First-principles data

* clean CoSi2(111) surface with Si–Co–Si trilayer termination, surface Co atom (bonded to 7 Si, and to Si of the adsorbate; 0.5 Å below the adsorbate-free surface's top heavy atom) beside reacted SiH2Cl2 (split into ClH2Si (on Co and Si) and Cl (on Co and Si)), θ = 0.91 nm⁻²: RPBE ΔSCF on r2SCAN+rVV10 geometries (remark: its lab check passed, but had no case like this; other products may be lower) Co 2p3/2 chemical shift referenced to the substrate's own Co 2p3/2 line 0.31 eV
* uncovered (0001) face of cobalt, surface Co atom (bonded to 9 Co, and to Si of the adsorbate; 0.1 Å above the adsorbate-free surface's top heavy atom; one of 2 alike) beside reacted SiHMe3 (split into C3H9Si (on Co) and H (on Co)), θ = 1.19 nm⁻²: r2SCAN ΔSCF on r2SCAN+rVV10 geometries (remark: its lab check passed, but had no case like this; other products may be lower; about the mean of a spin-split line) Co 2p3/2 chemical shift referenced to the substrate's own Co 2p3/2 line -0.12 eV, initial-state Co 2p3/2 chemical shift referenced to the substrate signal -0.12 eV, final-state (screening) contribution to the Co 2p3/2 binding energy shift from the substrate line 0.00 eV